Simulation summary

We ran DFT (r2SCAN) on AuSb (space group Cmcm) and found that its N(E) within ~0.2 eV of EF is 0.353 states/eV per atom and its Fermi velocity averaged over the Fermi surface is 8.601 10⁵ m/s.

We ran optB88-vdW on the zirconium nickel oxide Zr3NiO (space group Cmcm, orthorhombic) (+1% biaxial strain parallel to (001)) and found that its N(E) within ~0.2 eV of EF is 0.724 states/eV per atom.

We ran r²SCAN+SOC on the barium copper germanide BaCuGe (space group P-6m2, hexagonal) and found that its N(E) within ~0.2 eV of EF is 0.770 states/eV per atom and its Fermi velocity averaged over the Fermi surface is 3.707 10⁵ m/s.

We ran DFT (PBEsol) on Ge2 Si1 Sn1 (space group P3m1, trigonal) (+3% biaxial strain parallel to (0001)) and found that its N(E) within ~0.2 eV of EF is 0.087 states/eV per atom, its total energy per atom referenced to zero strain is 18.69 meV per atom and its half-trace of the in-plane stress tensor (compression negative) is 3.968 GPa.

When WAu3 (space group P63/mmc) is calculated with DFT-LDA, the N(E) within ~0.2 eV of EF is 0.875 states/eV per atom.

When Zn5S2Se3 (space group R-3m) is calculated with BLYP, the N(E) within ~0.2 eV of EF is 0.278 states/eV per atom.

We ran LDA (VWN) on HfPd2Ni (space group I4/mmm) and found that its N(E) within ~0.2 eV of EF is 0.546 states/eV per atom and its Fermi velocity averaged over the Fermi surface is 3.424 10⁵ m/s.

We ran DFT (PBEsol) on La3YBi4 intermetallic (space group Cmmm, orthorhombic) and found that its N(E) within ~0.2 eV of EF is 0.151 states/eV per atom.

When TaAg2Al3 (space group P4mm) is calculated with optB88-vdW, the N(E) within ~0.2 eV of EF is 0.458 states/eV per atom.

We ran optPBE-vdW on BaLa2Cd intermetallic (space group P4mm, tetragonal) and found that its N(E) within ~0.2 eV of EF is 1.364 states/eV per atom.

We ran N12 on Sc3AgIn2 intermetallic (space group P4/mmm, tetragonal) and found that its N(E) within ~0.2 eV of EF is 0.878 states/eV per atom.

We ran DFT (PBEsol) on the titanium vanadium tungsten nitride TiVW2N4 (space group Amm2, orthorhombic) and found that its N(E) within ~0.2 eV of EF is 0.311 states/eV per atom, its GH is 257.7 GPa, its modulus of elasticity (Hill average) is 627.0 GPa, its Poisson's ratio from the Hill-averaged bulk and shear moduli is 0.217, its polycrystalline longitudinal sound velocity is 7.876 km s⁻¹ and its transverse sound velocity vt of the polycrystalline aggregate is 4.738 km s⁻¹.

We ran WC on PtPd intermetallic (space group Pmmn, orthorhombic) and found that its N(E) within ~0.2 eV of EF is 1.975 states/eV per atom and its Fermi velocity averaged over the Fermi surface is 2.669 10⁵ m/s.

We ran DFT-LDA on the indium aluminum selenide InAlSe3 (space group R32, rhombohedral) and found that its N(E) within ~0.2 eV of EF is 0.077 states/eV per atom.

When Ge1 P1 W2 (space group P4mm, tetragonal) is calculated with DFT (r2SCAN), the N(E) within ~0.2 eV of EF is 0.305 states/eV per atom and the Fermi velocity averaged over the Fermi surface is 5.580 10⁵ m/s.

We ran N12-SX on the platinum telluride PtTe (space group R-3m, rhombohedral) (-2.4% strain applied along the [1-100] axis) and found that its N(E) within ~0.2 eV of EF is 0.375 states/eV per atom and its Fermi velocity averaged over the Fermi surface is 9.504 10⁵ m/s.